First-principles data

r²SCAN gives monoclinic Nb5Pt3 [C2] a volume of 16.9 A^3/atom.

an optimally tuned hybrid (PBE-based) gives As4Te3S3 [P21] a tuned SR EXX fraction of 24.9 % and a position variance ⟨r²⟩ − ⟨r⟩² of the tuning Wannier function of 3.75 Å².

r2SCAN+rVV10 predicts that Na2InBr3 [P4/nmm] has a calculated bandgap energy of 2.39 eV.

r2SCAN+rVV10 gives orthorhombic AlCl4Rb [Fddd] a calculated bandgap energy of 6.00 eV.